Simulation summary

Heusler Pd<sub>2</sub>MnGe by DFT-r2SCAN -> real part of the dielectric function at 633 nm -3.0, ε<sub>2</sub> at 633 nm 9.5
Zr2C (space group Pnma) by DFT-r2SCAN -> real part of the dielectric function at 633 nm 2.9, ε<sub>2</sub> at 633 nm 11
Sc4Mg3Au (space group P4/mmm) by DFT-r2SCAN -> real part of the dielectric function at 633 nm -3.0, ε<sub>2</sub> at 633 nm 16
intermetallic V<sub>2</sub>MoMn (space group Fm-3m, cubic) by DFT-r2SCAN -> real part of the dielectric function at 633 nm 6.8, ε<sub>2</sub> at 633 nm 26
MgNi3Al9 (space group C2/m) by DFT-r2SCAN -> real part of the dielectric function at 633 nm -10, ε<sub>2</sub> at 633 nm 32
intermetallic Ca<sub>2</sub>AgZn<sub>4</sub>Al<sub>3</sub> (space group P-4m2, tetragonal) by DFT-r2SCAN -> real part of the dielectric function at 633 nm -11, ε<sub>2</sub> at 633 nm 13
Tb<sub>3</sub>Ir<sub>2</sub>Ge<sub>3</sub> (terbium iridium germanide) (space group Cmcm, orthorhombic) by DFT-r2SCAN -> real part of the dielectric function at 633 nm 2.2, ε<sub>2</sub> at 633 nm 15
YPtAl11 (space group C2/m) by DFT-r2SCAN -> real part of the dielectric function at 633 nm -27, ε<sub>2</sub> at 633 nm 29
intermetallic Sr<sub>2</sub>CuZn<sub>7</sub> (space group P-4m2, tetragonal) by DFT-r2SCAN -> real part of the dielectric function at 633 nm -15, ε<sub>2</sub> at 633 nm 13
intermetallic MnNi<sub>2</sub>Rh (space group P4/mmm, tetragonal) by DFT-r2SCAN -> real part of the dielectric function at 633 nm 0.65, ε<sub>2</sub> at 633 nm 22
intermetallic V<sub>2</sub>CoNi (space group P4/mmm, tetragonal) by DFT-r2SCAN -> real part of the dielectric function at 633 nm -0.30, ε<sub>2</sub> at 633 nm 31
Ag<sub>2</sub>SnSe<sub>2</sub> (silver tin selenide) (space group C2/c, monoclinic) by r2SCAN+rVV10 -> real part of the dielectric function at 633 nm 11, ε<sub>2</sub> at 633 nm 27
intermetallic HfZn<sub>2</sub> (space group P6<sub>3</sub>/mmc, hexagonal) by DFT-r2SCAN -> real part of the dielectric function at 633 nm -1.1, ε<sub>2</sub> at 633 nm 15
intermetallic Sc<sub>2</sub>TiZn<sub>3</sub> (space group P4/mmm, tetragonal) by DFT-r2SCAN -> real part of the dielectric function at 633 nm 2.3, ε<sub>2</sub> at 633 nm 18
intermetallic Sn<sub>3</sub>Bi (space group P4/mmm, tetragonal) by r2SCAN+rVV10 -> real part of the dielectric function at 633 nm -37, ε<sub>2</sub> at 633 nm 10
intermetallic SrCu<sub>2</sub>Ga<sub>2</sub> (space group I4/mmm, tetragonal) by DFT-r2SCAN -> real part of the dielectric function at 633 nm -21, ε<sub>2</sub> at 633 nm 14
intermetallic Ga<sub>2</sub>SnBi<sub>2</sub> (space group I4/mmm, tetragonal) by r2SCAN+rVV10 -> real part of the dielectric function at 633 nm -39, ε<sub>2</sub> at 633 nm 29
TaNb2Zn (space group P4/mmm) by DFT-r2SCAN -> real part of the dielectric function at 633 nm -3.0, ε<sub>2</sub> at 633 nm 24
intermetallic SrCuIn<sub>6</sub> (space group P4/mmm, tetragonal) by DFT-r2SCAN -> real part of the dielectric function at 633 nm -8.1, ε<sub>2</sub> at 633 nm 24
intermetallic CaScAu<sub>4</sub> (space group P4/mmm, tetragonal) by DFT-r2SCAN -> real part of the dielectric function at 633 nm 3.3, ε<sub>2</sub> at 633 nm 13
Y<sub>2</sub>Ni<sub>4</sub>GeP<sub>3</sub> (space group P4mm, tetragonal) by DFT-r2SCAN -> real part of the dielectric function at 633 nm 1.3, ε<sub>2</sub> at 633 nm 14
Lu<sub>7</sub>Ni<sub>2</sub>Te<sub>2</sub> (lutetium nickel telluride) (space group Imm2, orthorhombic) by DFT-r2SCAN -> real part of the dielectric function at 633 nm 1.7, ε<sub>2</sub> at 633 nm 14
Au2BiSb (space group Pmmn) by r2SCAN+rVV10 -> real part of the dielectric function at 633 nm -10, ε<sub>2</sub> at 633 nm 16
La4PdN (space group C2/c) by DFT-r2SCAN -> real part of the dielectric function at 633 nm -5.3, ε<sub>2</sub> at 633 nm 14